Computed values

When an ordered substitutional alloy with C occupying 1/32 of the Si sites in Si (space group Fd$\bar{3}$m, cubic) (Si$_{31}$C (I$\bar{4}$3m), uncharged cell, pure shear stress on (111) along [11$\bar{2}$], other stresses zero) is calculated with r²SCAN, the stored elastic energy under 21% shear deformation is 130.3 meV/atom, the stored elastic energy under 24.5% shear deformation is 166.8 meV/atom, the stored elastic energy under 28% shear deformation is 206.2 meV/atom, the stored elastic energy under 31.5% shear deformation is 246.9 meV/atom, the stored elastic energy under 35% shear deformation is 287.2 meV/atom and the stored elastic energy under 38.5% shear deformation is 327.6 meV/atom. When gaseous TiOCl2 (name: dichlorooxotitanium) is calculated with ωB97X-D3(BJ), the R_Ti–O is 1.576 Å, the center–ligand internuclear distance R(Ti–Cl) is 2.220 Å, the ∠Cl–Ti–Cl is 128 ° and the Cl-Ti-O bond angle is 116 °. When an O atom (bonded to 3 In and 1 Zn; 2.95 Å from the defect) at an O vacancy holding one H (charge +1; as H on metal; the missing O was bonded to 4 In; nearest metals In at 2.1 Å, In at 2.3 Å, In at 2.3 Å, In at 2.5 Å and Ga at 3.5 Å) in amorphous In-Ga-Zn-O (In:Ga:Zn = 3:1:2) is calculated with HSE06 on r2SCAN geometries (remark: such values missed their lab check; a learned potential made the glass; the sign means little, as η is near 1), the ¹⁷O quadrupole coupling constant (C_Q) is 2.91 MHz. We ran r²SCAN on substitutional La on the W site in amorphous WN (mean of the per-site values) (remark: not checked against measurements; a learned potential made the glass; only 1 site gave a value; sites were chosen for an easy hop of the host's atom) and found that its energy barrier for hopping into an adjacent W vacancy is 0.32 eV and its vacancy-hop activation energy relative to W self-diffusion (migration barrier difference minus binding energy) is -0.66 eV. We ran rev-vdW-DF2//r2SCAN+rVV10 on the reaction N-H* + SiH3Cl → N-SiH3* + HCl on amorphous Si$_{3}$N$_{4}$ surface with 4.3 NH$_{2}$ nm⁻² and 4.3 NH nm⁻² (1.16 nm² periodic slab model) (remark: not checked against measurements; its edge-sharing tetrahedra may be unusually reactive; one patch of a glass that a learned potential made; the slab has a lower form) and found that its reaction energy between isolated reactants and isolated products is 0.18 eV. We ran ωB97M-V//r2SCAN+rVV10 on HfCl$_{4}$ on a-HfO$_{2}$ with 6.7 F per nm² (non-dissociative adsorption, θ = 0.84 nm⁻²) (remark: not checked against measurements; one small patch, and a learned potential made the glass; the surface is metastable, as it has a lower form; a bond of the surface opens) and found that its E$_{ad}$ (negative values indicate attraction to the surface) is -2.07 eV. We ran rev-vdW-DF2 on Ir_Al in Al$_{3}$Sc(111) (Al/Sc-terminated, site depth 2.5 Å) and found that its signed vertical distance of Ir above the clean slab's top atoms is -2.54 Å, its displacement Δr of Ir from its nominal lattice site is 0.08 Å, its Ir–Al nearest-neighbour distance is 2.78 Å, its Ir–Sc nearest-neighbour distance is 2.83 Å, its Bader charge of the iridium atom is -2.90 e and its largest shift in a host atom's position is 0.16 Å. We ran transition-state theory on ωB97M-V//r2SCAN+rVV10 on the reaction NH2* → NH* + H* (decomposition of an adsorbed fragment; the group's H moves to a surface N atom that is three or more bonds from its site, and its N atom bonds to a surface Ga atom that is two bonds from its site) at two bonded surface atoms (Ga-NH2 and N-H) on otherwise unpassivated GaN(11$\bar{2}$0) surface (1.14 nm² simulation cell) (remark: r2SCAN+rVV10 missed its lab check on barriers) and found that its log k (base 10, s⁻¹), 700 °C is 3.1, its log k (base 10, s⁻¹), 900 °C is 4.7 and its log k (base 10, s⁻¹), 1100 °C is 5.8.